First-principles data

Within r2SCAN+rVV10, the etch step (*Si)2(*SiH)SiH + HCl(g) → (*Si)2SiHCl + *SiH2 (HCl breaking the Si-Si dimer bond; biaxially strained by +2%) on Si(100)-(2×1):H with one H per dimer atom (1.23 nm² supercell) (remark: its k-points omit Γ, so the gap may be too wide) is found to have a highest occupied level of the slab (before the step, relative to vacuum) of -5.44 eV and a lowest unoccupied level of the slab (before the step, relative to vacuum) of -3.79 eV.
Within r2SCAN+rVV10, the etch step (*Ge)3GeH + H2O(g) → (*Ge)2GeH(OH) + *GeH (H2O breaking the Ge-Ge back bond) on (111) surface of germanium with every outermost atom terminated by a single hydrogen atom (1.25 nm² supercell) (remark: its k-points omit Γ, so the gap may be too wide) is found to have a highest occupied level of the slab (before the step, relative to vacuum) of -4.69 eV and a lowest unoccupied level of the slab (before the step, relative to vacuum) of -3.21 eV.
Within r2SCAN+rVV10, the etch step (*O)3Si(CH3) + HF(g) + NH3(g) → (*O)3SiF + CH4(g) + NH3(g) (HF replacing CH3, with NH3 as the proton's relay) on amorphous SiO2 with a surface Si-CH3 density of 4.1 nm⁻² (at the Si atom initially coordinated to three O at 1.62, 1.64 and 1.67 Å and one C at 1.85 Å, breaking the 1.85 Å bond, 1.45 nm² supercell) (remark: may include the release of crowding strain; one patch of a glass that a learned potential made; one site of one small amorphous model) is found to have a highest occupied level of the slab (after the step, with any gaseous product gone, relative to vacuum) of -7.53 eV, a lowest unoccupied level of the slab (after the step, with any gaseous product gone, relative to vacuum) of -1.34 eV and a change in the cell's outward dipole (after the step, with any gaseous product gone, from the surface before the step) of -0.19 e Å.
An inhibitor layer of (dimethylamino)trimethylsilane (bound by SiMe3(NMe2) + H* → SiC3H9* + C2H7N) on OH- and NH-terminated β-Si3N4(0001) (6.0 OH/nm², 6.0 NH/nm²) (surface cell area 1.50 nm², 0.7 molecules nm⁻²) was studied in r2SCAN+rVV10 (remark: one edge is a state of the slab's back; the slab has a lower form), where its highest occupied level of the slab (relative to vacuum) equals -6.17 eV and its lowest unoccupied level of the slab (relative to vacuum) equals -1.48 eV.
Within r2SCAN+rVV10, the reaction O-H* + AlMe2(OiPr) → O-AlMe(OiPr)* + CH4 (first ligand exchange) on hydroxylated monoclinic HfO2(001), with 7.6 bridging OH per nm² (1.06 nm² cell) is found to have a highest occupied level of the slab (after the step, with any gaseous product gone, relative to vacuum) of -6.24 eV, a lowest unoccupied level of the slab (after the step, with any gaseous product gone, relative to vacuum) of -1.77 eV and a change in the cell's outward dipole (after the step, with any gaseous product gone, from the surface before the step) of 0.32 e Å.
F-substituted hydroxylated α-Al2O3(0001), initially 15.3 bridging OH per nm², with 15.3 per nm² of them replaced by F (surface unit cell of 1.37 nm²) was studied in HSE06//r2SCAN+rVV10, where its highest occupied level of the slab (relative to vacuum) equals -9.91 eV and its lowest unoccupied level of the slab (relative to vacuum) equals -3.60 eV.
Within r2SCAN+rVV10, the etch step (*Ge)SiCl3 + *Ge-Cl → *Ge-*Ge + SiCl4(g), where the two that stay were already bonded before the step (SiCl4 leaving, with a neighbour's Cl; once the site has reacted with 2 HCl) on Si0.5Ge0.5(100)-(2×1), with one Cl on each dimer atom (at the Si that starts bonded to Cl at 2.03, Cl at 2.03, Cl at 2.04 and Ge at 2.43 Å, whose 2.43 Å bond breaks, 1.22 nm² cell) (remark: includes the strain of a crowded layer; its k-points omit Γ, so the gap may be too wide; may include the relief of strain in an etched pit; one random arrangement of the alloy) is found to have a highest occupied level of the slab (after the step, with any gaseous product gone, relative to vacuum) of -5.85 eV and a lowest unoccupied level of the slab (after the step, with any gaseous product gone, relative to vacuum) of -5.06 eV.